DFT results

Calculations on NiPdIr₂Si₄ (No. 6) with DFT (PBE) yield a volume of 14.1 Å³/atom.

Calculations on an atomically thin sheet of ordered Hf₀.₅Zr₀.₅SeTe₀.₇₅S₀.₂₅ with DFT (PBE) (remark: doubtful: it includes the strain energy of another functional's geometry) yield an energy of mixing from Hf4Se4Te3S and Zr4Se4Te3S as such sheets of -0.995 meV/atom.